Simulation summary

| crystal | space group | case | functional | remark | result |
|---|---|---|---|---|---|
| initially bare Si(100), with buckled dimers (p(2×2)), after adsorbing 6.8 HCl per nm² | - | removal of one surface atom as SiCl3(g), 1.18 nm² cell | HSE06//r²SCAN+rVV10 | not checked against measurements; a rebuilt layer, which a real surface needn't reach; an upper bound | removal energy (at the easiest site found, with any ligands taken from the surface) 2.71 eV |
| amorphous In-Ga-Zn oxide (In:Ga:Zn = 2:1:1) | - | O atom (bonded to 3 In and 1 Zn; 2.98 Å from the defect) at interstitial H (charge -1; as H on metal; nearest metals In at 1.8 Å, Zn at 2.0 Å, In at 2.8 Å, In at 2.9 Å and Ga at 2.9 Å) | DFT (r2SCAN) | such values missed their lab check; a learned potential made the glass; usually not the lowest form at this charge | quadrupole coupling C_Q of ¹⁷O 2.68 MHz; field-gradient asymmetry η 0.83 |
| gas-phase dissociative ionization e⁻ + HfCp(OMe)2 → HfCp(OMe)⁺ + OCH3 + 2 e⁻ | - | - | ωB97M-V//ωB97X-D3(BJ) | not checked against measurements | thermochemical threshold energy at 0 K 10.87 eV |
| HfZrO4 | Pc | vacancy of O, polar orthorhombic phase, Hf and Zr in alternate (001) planes, charge +1, spin 1/2, on the O site with 1 Hf and 2 Zr at a mean 2.11 Å, about C1 symmetry, nucleus: Zr with 6 O at 2.10 to 2.22 Å, with the most spin | PBEsol on HSE06 geometries | - | quadrupole coupling eQVzz/h of ⁹¹Zr -55.6 MHz; net spin on the atom (in its Voronoi cell) 0.259 electrons |
| MgAl2 | #141 | - | hybrid DFT (HSE06) | not checked against measurements | Fermi surface area summed over both spins 40.3 Å⁻²; mean Fermi velocity 13.4 ×10⁵ m/s; density of states at the Fermi level 0.355 states/(eV atom) |
| RuSi | #221 | under [100] uniaxial tensile stress | DFT (r2SCAN) | - | stiffness of the softest long-wavelength acoustic wave (at 7.5% tensile strain) 41.6 GPa |
| a-In–Ga–Zn–O with cation ratio In:Ga:Zn = 3:1:2 | - | O atom (bonded to 3 In and 1 Ga at 2.11 to 2.26 Å), pristine, quenched model 2 | HSE06 on r²SCAN geometries | such values missed their lab check; a learned potential made the glass; the sign means little, as η is near 1 | quadrupole coupling C_Q of ¹⁷O -2.65 MHz |
| zincblende GeSi | - | Ca-on-Ge substitution | DD-RSH-CAM | not converged with the cell's size; a charge may not be stable | transition level above valence band (0/-1) 0.35 eV; transition level below conduction band (0/-1) 0.66 eV; transition level above valence band (-1/-2) 0.55 eV; transition level below conduction band (-1/-2) 0.46 eV |
| Si_Ta in Al3Ta(110) (Al-terminated, site depth 4.0 Å) | - | structural relaxation displaces silicon from the site | r²SCAN+rVV10 on rescaled rev-vdW-DF2 geometries | the same calculation in rev-vdW-DF2 missed its lab check on pure metals | substitution energy (Si taken from solid Si, Ta returned to solid Ta) 2.76 eV |
| 4H-SiC | - | Br-on-C substitution, 4H, C(h) site, q = +3 | DFT (r2SCAN) | - | on-site force constant of Br (softest direction) 14.7 eV/Å²; on-site force constant of Br (intermediate direction) 14.9 eV/Å²; on-site force constant of Br (stiffest direction) 14.9 eV/Å² |
| CH3CH2I* → CH2CH2I* + H* on Ir(111) | - | - | RPBE//rev-vdW-DF2 | not checked against measurements | reaction energy (each species adsorbed separately) 0.10 eV |
| low-density amorphous InGaZnO4 (5.53 g/cm³) | - | Ga atom (bonded to 4 O at 1.79 to 1.87 Å), pristine, quenched model 3 | r²SCAN with semicore states | such values missed their lab check; a learned potential made the glass | quadrupole coupling C_Q of ⁷¹Ga -18.4 MHz |
| gaseous IrS | - | name: iridium monosulfide | r²SCAN-D4//ωB97X-D3(BJ) | the doublet is spin-contaminated, so the true gap may differ much | electronic energy of the doublet relative to the quartet 0.47 eV |
| SiH on Ru(0001) | - | - | optB88-vdW//rev-vdW-DF2 | the same calculation in rev-vdW-DF2 missed its lab check | formation energy (against SiH4(g) and H2(g)) -1.51 eV |
| reaction Mo((CH3)3CN)2(N(CH3)2)2(g) + 6 O2(g) → Mo(s) + 12 CO(g) + 15 H2(g) + 2 N2(g) | - | - | optB88-vdW//rev-vdW-DF2 | this method missed its lab check, putting depositions too far uphill | electronic reaction energy -4.07 eV; reaction free energy with each gas at 1 bar (200 °C) -22.05 eV; reaction free energy with each gas at 1 bar (300 °C) -25.05 eV; reaction free energy with each gas at 1 bar (400 °C) -28.07 eV |
| the 180° domain wall on (10-10) in wurtzite BN | - | the zigzag inversion boundary IDB*, at +2% biaxial strain across the polar axis | r²SCAN+rVV10 | - | mean bond length of B (inside a domain) 1.583 Å; mean bond length of B (at the wall) 1.576 Å; mean bond length of B (at the moving wall's transition state) 1.566 Å |